First-principles data

* gas-phase dissociation Hf(NH2)(NMe2)3 → Hf(NH2)(NMe2)2 + NMe2: PBE0-D3(BJ)//ωB97X-D3(BJ) (remark: not checked against measurements) bond dissociation energy at 0 K 3.89 eV
* gas-phase dissociation Sn(NMe2)2 → Sn(NMe2) + NMe2: PBE0-D3(BJ)//ωB97X-D3(BJ) (remark: not checked against measurements) bond dissociation energy at 0 K 2.41 eV
* gas-phase dissociation Cu(OH)(dmap) → Cu(dmap) + OH, dmap: 1-dimethylamino-2-propoxo: ωB97M-V//ωB97X-D3(BJ) (remark: not checked against measurements) bond dissociation energy at 0 K 3.29 eV
* the gas-phase dissociation SiHEt3 → SiEt3 + H: CCSD(T)//ωB97X-D3(BJ) (remark: not checked against measurements) bond dissociation energy at 0 K 4.00 eV
* gas-phase dissociation MoCl3(NCMe)2 → MoCl3(NCMe) + MeCN, NCMe: acetonitrile: PBE0-D3(BJ)//ωB97X-D3(BJ) (remark: not checked against measurements) bond dissociation energy at 0 K 1.10 eV
* the gas-phase dissociation SiH(NHtBu) → SiH + NHtBu: r2SCAN-D4//ωB97X-D3(BJ) (remark: not checked against measurements) bond dissociation energy at 0 K 4.14 eV
* gas-phase dissociation Ti(OEt) → Ti + OEt: ωB97M-V//ωB97X-D3(BJ) (remark: not checked against measurements; a ground state's spin is unsure; a structure keeps a stray imaginary mode) bond dissociation energy at 0 K 3.77 eV
* RhCl + OH dissociation channel of the isolated RhCl(OH) molecule: B2GP-PLYP-D3(BJ)//ωB97X-D3(BJ) (remark: not checked against measurements) bond dissociation energy at 0 K 2.94 eV
* the gas-phase dissociation TaCl2Br2 → TaCl2Br + Br: r2SCAN-D4//ωB97X-D3(BJ) (remark: not checked against measurements; a ground state's spin is unsure) bond dissociation energy at 0 K 3.91 eV
* the gas-phase dissociation SnMe3(GeH3) → SnMe2(GeH3) + CH3: PBE0-D3(BJ)//ωB97X-D3(BJ) (remark: not checked against measurements) bond dissociation energy at 0 K 2.81 eV
* gas-phase InF<sub>2</sub>I fragmenting into InFI and atomic fluorine: PBE0-D3(BJ)//ωB97X-D3(BJ) (remark: not checked against measurements) bond dissociation energy at 0 K 4.24 eV
* the gas-phase dissociation RuH2(PF3)4 → RuH2(PF3)3 + PF3: ωB97M-V//ωB97X-D3(BJ) (remark: not checked against measurements) bond dissociation energy at 0 K 1.88 eV
* gas-phase dissociation Ga(CH2SiMe3)Cl2 → Ga(CH2SiMe3)Cl + Cl: PBE0-D3(BJ)//ωB97X-D3(BJ) (remark: not checked against measurements) bond dissociation energy at 0 K 4.31 eV
* the gas-phase dissociation H2O2 → OH + OH, parent molecule: hydrogen peroxide: CCSD(T)//ωB97X-D3(BJ) (remark: not checked against measurements) bond dissociation energy at 0 K 2.04 eV
* gas-phase dissociation GaH2(SMe) → GaH(SMe) + H: PBE0-D3(BJ)//ωB97X-D3(BJ) (remark: not checked against measurements) bond dissociation energy at 0 K 3.23 eV
* the gas-phase dissociation SnOI2 → SnOI + I: PBE0-D3(BJ)//ωB97X-D3(BJ) (remark: not checked against measurements) bond dissociation energy at 0 K 1.79 eV
* the gas-phase dissociation ZrCl4(NCMe) → ZrCl3(NCMe) + Cl, NCMe: acetonitrile: ωB97M-V//ωB97X-D3(BJ) (remark: not checked against measurements) bond dissociation energy at 0 K 4.63 eV
* gas-phase TiCl<sub>3</sub>(OH) fragmenting into TiCl<sub>2</sub>(OH) and atomic chlorine: B2GP-PLYP-D3(BJ)//ωB97X-D3(BJ) (remark: not checked against measurements) bond dissociation energy at 0 K 4.02 eV
* CF<sub>3</sub>CHF + CF<sub>3</sub> dissociation channel of the isolated CF<sub>3</sub>CHFCF<sub>3</sub> molecule, parent molecule: 1,1,1,2,3,3,3-heptafluoropropane: B2GP-PLYP-D3(BJ)//ωB97X-D3(BJ) (remark: not checked against measurements) bond dissociation energy at 0 K 3.83 eV
* the gas-phase dissociation BH3(OMe2) → BH3 + Me2O: ωB97M-V//ωB97X-D3(BJ) (remark: not checked against measurements) bond dissociation energy at 0 K 0.78 eV
* gas-phase SiHBrI<sub>2</sub> fragmenting into SiHI<sub>2</sub> and atomic bromine: CCSD(T)//ωB97X-D3(BJ) (remark: not checked against measurements) bond dissociation energy at 0 K 3.71 eV
* the gas-phase dissociation TiF2Cl2 → TiFCl2 + F: B2GP-PLYP-D3(BJ)//ωB97X-D3(BJ) (remark: not checked against measurements) bond dissociation energy at 0 K 5.55 eV
* gas-phase CH<sub>2</sub>CN fragmenting into CHCN and atomic hydrogen, parent molecule: cyanomethyl radical: CCSD(T)//ωB97X-D3(BJ) (remark: not checked against measurements) bond dissociation energy at 0 K 4.45 eV
* gas-phase dissociation BF3(NCMe) → BF2(NCMe) + F, NCMe: acetonitrile: PBE0-D3(BJ)//ωB97X-D3(BJ) (remark: not checked against measurements) bond dissociation energy at 0 K 5.58 eV
* gas-phase dissociation Mo(PhEt)2 → Mo(PhEt) + PhEt, PhEt: ethylbenzene: r2SCAN-D4//ωB97X-D3(BJ) (remark: not checked against measurements) bond dissociation energy at 0 K 3.68 eV
* the gas-phase dissociation InH2Br → InH2 + Br: B2GP-PLYP-D3(BJ)//ωB97X-D3(BJ) (remark: not checked against measurements) bond dissociation energy at 0 K 3.68 eV
* reaction Ca(OH)(g) → Ca(g) + OH(g): B2GP-PLYP-D3(BJ)//ωB97X-D3(BJ) (remark: not checked against measurements) bond dissociation energy at 0 K 3.99 eV
* the gas-phase dissociation Sn(dmamp) → Sn + dmamp, dmamp: 1-dimethylamino-2-methyl-2-propoxo: PBE0-D3(BJ)//ωB97X-D3(BJ) (remark: not checked against measurements; an atom's spin-orbit lowering may be too small) bond dissociation energy at 0 K 3.58 eV
* gas-phase SiH(OSiH<sub>3</sub>) fragmenting into Si(OSiH<sub>3</sub>) and atomic hydrogen: ωB97M-V//ωB97X-D3(BJ) (remark: not checked against measurements) bond dissociation energy at 0 K 3.19 eV
* gas-phase As(O)H fragmenting into AsO and atomic hydrogen: CCSD(T)//ωB97X-D3(BJ) (remark: not checked against measurements) bond dissociation energy at 0 K 2.50 eV
* gas-phase dissociation FeCp(SiH3)(CO) → Fe(SiH3)(CO) + Cp: r2SCAN-D4//ωB97X-D3(BJ) (remark: not checked against measurements) bond dissociation energy at 0 K 3.47 eV
* the gas-phase dissociation Ti(NMe2)(OH)2 → Ti(OH)2 + NMe2: r2SCAN-D4//ωB97X-D3(BJ) (remark: not checked against measurements) bond dissociation energy at 0 K 3.50 eV